First-principles data

We ran r2SCAN+rVV10 on rubidium uranium zirconium selenide (Rb₃U₂ZrSe₆) (#12) and found that its minimum Zr–Se interatomic distance is 2.79 Å, its minimum U–Se interatomic distance is 2.93 Å and its minimum Rb–Se interatomic distance is 3.36 Å.
When yttrium tungsten nitride (YWN₃) (#12) is calculated with DFT (r2SCAN), the minimum W–N interatomic distance is 1.80 Å and the minimum Y–N interatomic distance is 2.35 Å.